Computed values

| Formula | Symmetry | experiment | Theory | Remark | Result |
|---|---|---|---|---|---|
| GaIn₂F₅ | P4/mmm | - | DFT-r2SCAN | - | EFG V_zz (In) 2.26 ×10²¹ V/m²; asymmetry parameter of the electric field gradient at In 0.31; magnitude of the In quadrupole coupling constant 42.2 MHz; In NQR frequency ν_NQR (highest line) 6.98 MHz; EFG V_zz (Ga) 7.82 ×10²¹ V/m²; asymmetry parameter of the electric field gradient at Ga 0.00 |
| MgAgKS₂ | P2/c | - | r2SCAN + spin-orbit coupling | - | band gap E_g including spin-orbit coupling (r2SCAN) 2.65 eV |
| PuCuF₆ | P1̄ | - | r2SCAN shifted to the HSE06 gap | - | direct-transition absorption onset at α = 1 × 10⁴ cm⁻¹ 3.53 eV; calculated excess of the optical onset over the energy gap 0.09 eV; direct-transition absorption onset at α = 10 × 10⁴ cm⁻¹ 4.16 eV; direct-transition absorption coefficient α(589 nm) 0.00 per μm; limiting efficiency of a 0.5-micrometre-thick solar cell based on the direct absorption spectrum 1.1 % |
| Sn₃Ca₅Sr₂N₂ | Cmmm | - | DFT-r2SCAN | - | average volume per atom 25 Å3/atom |
| Bi₁₁Sr₄ | P1̄ | - | r2SCAN+rVV10 | - | electron occupation of the 6s subshell per bismuth atom 1.9; bismuth 6s band centre (filled states only, Fermi level at zero) -10.79 eV; electron occupation of the 6p subshell per bismuth atom 3.5; bismuth 6p band centre (filled states only, Fermi level at zero) -2.46 eV |
| Sn₂CrSr₃O₉ | C2/m | - | r2SCAN+U | - | bulk modulus 171 GPa |
| ScCo₃Tl₂F₁₂ | C2/m | - | r2SCAN+U | - | heat of formation -2.6 eV atom⁻¹ |
| In₆HfSc | P4/mmm | - | DFT-r2SCAN | metallic, and in good metals electrons carry most of the heat | bulk/shear modulus ratio 3.28; longitudinal sound velocity 3.49 km s⁻¹; transverse sound velocity 1.62 km s⁻¹; mean sound velocity v_m 1.83 km s⁻¹; T_Debye 193 K; minimum lattice thermal conductivity κ_min 0.47 W/(m K) |
| VKP₂O₇ | P2₁/c | - | DFT-HSE06 | - | largest sphere-integrated V moment magnitude 1.53 μB |
| V₅Fe₃O₁₆ | P2 | - | r2SCAN+U | - | Fermi-level DOS projected onto Fe 3d orbitals (per eV per Fe atom) 0.008; Fermi-level DOS projected onto V 3d orbitals (per eV per V atom) 0.036; Fermi-level DOS projected onto O 2p orbitals (per eV per O atom) 0.004 |
| Pt₂PdNb | Pmmn | - | DFT-r2SCAN | - | electron occupation of the 4d subshell per niobium atom 4.1; niobium 4d band centre (filled states only, Fermi level at zero) -3.33 eV; electron occupation of the 4d subshell per palladium atom 9.2; palladium 4d band centre (filled states only, Fermi level at zero) -3.45 eV; electron occupation of the 5d subshell per platinum atom 8.9; platinum 5d band centre (filled states only, Fermi level at zero) -3.82 eV |
| Zn₃Pd₁₂Mo | P4/mmm | - | DFT-r2SCAN | - | interband contribution to ε_2 at 0.5 eV 110; interband contribution to ε_2 at 0.75 eV 90; interband contribution to ε_2 at 1 eV 53; interband contribution to ε_2 at 1.25 eV 41; interband contribution to ε_2 at 1.5 eV 44; interband contribution to ε_2 at 2 eV 20 |
| GaFe₆ | R3̄m | - | DFT-r2SCAN | - | real part of the relative permittivity at 633 nm -3.3; imaginary permittivity ε″ at 633 nm 18 |
| TlPmSe₂O₆ | C2/c | - | DFT-HSE06 | 4f levels left out | calculated bandgap 4.8 eV |
| Sn₂Hf₆P | P6̄2m | - | DFT-r2SCAN | - | heat of formation -0.7 eV atom⁻¹ |
| WNb₂Si₆ | C222 | - | DFT-r2SCAN | - | Fermi-level DOS projected onto Nb 4d orbitals (per eV per Nb atom) 0.67; Fermi-level DOS projected onto W 5d orbitals (per eV per W atom) 0.52; Fermi-level DOS projected onto Si 3p orbitals (per eV per Si atom) 0.074 |
| NiGeF₆ | P3̄1c | - | r2SCAN+U | - | heat of formation -2.5 eV atom⁻¹ |
| WSc₆Sb₂ | P6̄2m | - | DFT-r2SCAN | - | interband contribution to ε_2 at 0.5 eV 41; interband contribution to ε_2 at 0.75 eV 33; interband contribution to ε_2 at 1 eV 20; interband contribution to ε_2 at 1.25 eV 25; interband contribution to ε_2 at 1.5 eV 25; interband contribution to ε_2 at 2 eV 19 |
| Co₅Ca₂B₄ | Fmmm | - | DFT-r2SCAN | - | interband contribution to ε_2 at 3 eV 9.6; interband contribution to ε_2 at 5 eV 7.0 |
| YSr₂AsO₆ | Fm3̄m | - | DFT-HSE06 | - | calculated bandgap 5.8 eV |
| Pt₂MnTi | P4/mmm | - | DFT-r2SCAN | - | D(E_F) 0.74 per eV per atom |
| BaPdIn | Pbcm | - | DFT-r2SCAN | - | Fermi-level DOS projected onto Ba 5d orbitals (per eV per Ba atom) 0.57; Fermi-level DOS projected onto Pd 4d orbitals (per eV per Pd atom) 0.15; Fermi-level DOS projected onto In 5s orbitals (per eV per In atom) 0.055; Fermi-level DOS projected onto In 5p orbitals (per eV per In atom) 0.61 |
| CoMn₃As₂ | P4̄m2 | - | DFT-r2SCAN | - | minimum cobalt–arsenic bond distance d_min 2.51 Å; minimum manganese–arsenic bond distance d_min 2.51 Å |
| HfTi3Bi2As2 | P3m1 | - | DFT-r2SCAN | - | electron occupation of the 6p subshell per bismuth atom 3.6; bismuth 6p band centre (filled states only, Fermi level at zero) -2.91 eV; electron occupation of the 4s subshell per arsenic atom 1.5; arsenic 4s band centre (filled states only, Fermi level at zero) -11.95 eV; electron occupation of the 4p subshell per arsenic atom 3.8; arsenic 4p band centre (filled states only, Fermi level at zero) -4.05 eV |
| RhGaNa₂O₄ | P2/m | - | DFT-r2SCAN | - | electron occupation of the 2p subshell per oxygen atom 5.0; centre of gravity of the occupied O 2p states with respect to the top of the valence band -3.89 eV |
| NiYGe₃ | Cmmm | - | DFT-r2SCAN | - | minimum nickel–germanium bond distance d_min 2.28 Å; minimum yttrium–germanium bond distance d_min 3.06 Å |
| AlHf₃N | Cmcm | AlHf3N (phase not stated): bulk modulus 149 GPa (ceramic) | DFT-r2SCAN | - | bulk modulus 163 GPa |
| Y6AsTe5 | C2/m | - | r2SCAN+rVV10 | - | heat of formation -1.6 eV atom⁻¹ |
| Cu₂Rb₃F₇ | I4/mmm | - | DFT-r2SCAN | - | magnetization M 0.0 μB/atom |
| ScAgBaF₆ | P3̄1c | - | r2SCAN + spin-orbit coupling | - | band gap E_g including spin-orbit coupling (r2SCAN) 3.61 eV |
| Al₂Fe₅Si | I4/mmm | - | DFT-r2SCAN | - | shortest Fe–Fe distance 2.44 Å; minimum iron–silicon bond distance d_min 2.44 Å; minimum iron–aluminum bond distance d_min 2.54 Å |
| Al₂Sc₆N | Fm3̄m | - | DFT-r2SCAN | - | elastic modulus c11 131 GPa; elastic modulus c12 58.9 GPa; elastic modulus c44 71.9 GPa |